DFT (r2SCAN) gives Ag$_3$ScF$_2$Cl$_4$ in I4/mmm (on the lattice of Na3ScF2Cl4) a hole effective mass (harmonic mean over directions) of 2.404 m_e.
DFT (r2SCAN) gives Ge2N2O in Cmc21 (-1% uniaxial strain along [001]) a hole effective mass (harmonic mean over directions) of 1.525 m_e, a strain energy per atom of 1.112 meV atom⁻¹ and a uniaxial tensile stress (negative in compression) of -2.426 GPa.
DFT (r2SCAN) predicts that Cd$_2$TiSnO$_6$ in R3 (+2% biaxial strain in the (0001) plane) (remark: doubtful) has a hole effective mass (harmonic mean over directions) of 1.585 m_e and a strain energy per atom of 9.802 meV atom⁻¹.
DFT-PBE gives K$_2$NaGaP$_2$ in Ibam (remark: doubtful) a hole effective mass (harmonic mean over directions) of 0.523 m_e.
When unstrained SiC (4H, P63mc) is measured, the hole mass is 1 m_e (density-of-states). DFT-PBEsol gives 4H-SiC in P6$_3$mc (+0.8% biaxial strain in the (11-20) plane) a hole effective mass (harmonic mean over directions) of 0.688 m_e, a strain energy per atom of 1.912 meV atom⁻¹ and a mean in-plane normal stress in the tension-positive convention of 4.309 GPa.
DFT (r2SCAN) gives monoclinic K$_2$SnCl$_6$ (+1.6% biaxial strain in the (010) plane) (remark: doubtful) a hole effective mass (harmonic mean over directions) of 2.846 m_e.
DFT-PBEsol gives Zn3SeTe2 in I-4m2 a hole effective mass (harmonic mean over directions) of 0.184 m_e, a modulus of rigidity (Hill average) of 25.09 GPa, an isotropic Young's modulus in the Voigt–Reuss–Hill (VRH) scheme of 65.27 GPa, a C$_{11}$ of 95.41 GPa and a C$_{12}$ of 26.19 GPa.
SCAN predicts that ordered Sn$_{0.75}$Si$_{0.25}$O$_2$ in Immm has a hole effective mass (harmonic mean over directions) of 1.422 m_e.
DFT (LDA) gives HfSiO$_4$ in P2 (remark: doubtful) a hole effective mass (harmonic mean over directions) of 2.146 m_e.
mBJ gives PbCdS$_2$ in P3m1 (remark: doubtful) a hole effective mass (harmonic mean over directions) of 0.927 m_e.
RPBE+D3 gives InGaAlP$_3$ in Cm a hole effective mass (harmonic mean over directions) of 0.266 m_e.
DFT-PBE predicts that ScAlO3 in R3 (remark: doubtful) has a hole effective mass (harmonic mean over directions) of 1.308 m_e.
TPSS predicts that HfP$_2$S$_6$ in Fdd2 (+1% biaxial strain in the (001) plane, other dimensions held) has a hole effective mass (harmonic mean over directions) of 1.672 m_e.
RPBE gives ordered Zr$_{0.5}$Ti$_{0.5}$O$_2$ in P$\bar{4}$m2 (at 6 GPa) (remark: doubtful) a hole effective mass (harmonic mean over directions) of 1.145 m_e.
DFT-PBE gives ordered Hf$_{0.5}$Ti$_{0.5}$O$_2$ in I$\bar{4}$m2 (+2.25% shear strain between [110] and [001]) (remark: doubtful) a hole effective mass (harmonic mean over directions) of 2.574 m_e.
DFT-PBEsol predicts that Ba$_3$SrTa$_2$O$_9$ in P6$_3$/mmc (-1.6% biaxial strain in the (10-10) plane) has a hole effective mass (harmonic mean over directions) of 2.501 m_e, a strain energy per atom of 4.548 meV atom⁻¹ and a mean in-plane normal stress in the tension-positive convention of -2.615 GPa.
PBE+D3(BJ) gives ordered Ge$_{2.5}$Si$_{0.5}$N$_4$ in I$\bar{4}$ (remark: doubtful) a hole effective mass (harmonic mean over directions) of 1.458 m_e.
PBE+D3(BJ) gives AuInCl$_4$ in R$\bar{3}$m a hole effective mass (harmonic mean over directions) of 2.053 m_e.
DFT-PBE predicts that HfSiC2 in P3m1 (+2% uniaxial strain along [0001], other dimensions held) has a hole effective mass (harmonic mean over directions) of 0.669 m_e.
GFN1-xTB (tight binding) predicts that SnSi$_5$Ge$_6$ in Pm has a hole effective mass (harmonic mean over directions) of 0.162 m_e, a modulus of rigidity (Hill average) of 35.33 GPa, an isotropic Young's modulus in the Voigt–Reuss–Hill (VRH) scheme of 91.45 GPa, a polycrystalline Poisson's ratio ν (Hill average) of 0.294 and a calculated Vickers hardness (empirical relation) of 5.334 GPa.
DFT-PBE gives InSc$_3$O$_6$ in R3 (remark: doubtful) a hole effective mass (harmonic mean over directions) of 2.586 m_e.
MS2 predicts that Mg$_3$CdZn$_2$S$_6$ in P3m1 (on the lattice of Mg3CdZn2Se6) has a hole effective mass (harmonic mean over directions) of 0.671 m_e.
DFT (LDA) gives PbZnS$_2$ in P3m1 a hole effective mass (harmonic mean over directions) of 0.417 m_e.
rSCAN predicts that a 2D form of InSe has a hole effective mass (harmonic mean over directions) of 0.628 m_e.